Computed values

| Crystal | Symmetry | Case | Functional | Remark | Total magnetization of the cell [Bohr magnetons] | Largest local magnetic moment (spin contribution) [Bohr magnetons] |
|---|---|---|---|---|---|---|
| ζ-niobia | - | Zr atom occupying a Nb lattice site (Zr_Nb), 1 in every 8 substituted | DFT (r2SCAN) | - | 1 | 0.636 |
| Li2TiO3 | C2/c | neutral Li vacancy (site 2 of 2), 36-atom cell | DFT (PBEsol) | doubtful | 0.271 | 0.022 |
| Cu2HgBr3I | P1 | Se atom occupying an I lattice site (Se_I), 1 in every 5 substituted | DFT (r2SCAN) | - | 0.923 | 0.184 |
| aluminum orthovanadate | F-43m | Ge atom occupying an Al lattice site (Ge_Al), 1 in every 8 substituted | DFT (r2SCAN) | - | 1 | 0.198 |
| Zr2TiGeO8 | Cmm2 | N atom occupying an O lattice site (N_O) (site 1 of 4), 1 in every 16 substituted | DFT (r2SCAN) | - | 0.999 | 0.602 |
| K2NaBP2 | C2/m | Sr atom occupying a K lattice site (Sr_K) (6-fold site), 1 in every 12 substituted | r2SCAN+D3(BJ) | - | 1 | 0.049 |
| WOI3 | P4_2/mnm | neutral Cu interstitial (Cu_i), supercell of 40 atoms | DFT (LDA) | doubtful: a missing or small moment may come from starting with too little spin, or none | 0.010 | 0.004 |
| CaPb2Br6 | - | neutral Pb-on-Br antisite (next to 3 Pb) in a sheet, 27-atom cell | DFT (PBEsol) | - | 1 | 0.307 |
| Ba2LaTaO6 | R-3 | Cs atom occupying a Ba lattice site (Cs_Ba), 25% Cs-doped | AM05 | - | 1 | 0.122 |
| Rb2ScInBr6 | R-3 | neutral In interstitial, 30-atom cell | WC | - | 1.001 | 0.111 |
| CdSnZn2Te4 | I-4 | Sb atom occupying a Cd lattice site (Sb_Cd), 1 in every 4 substituted | MS1 | doubtful | 0.500 | 0.103 |
| MgAl2O4 | I41/amd | Pt substituting for Al, 1 in 8 | DFT (r2SCAN) | - | 0.999 | 0.600 |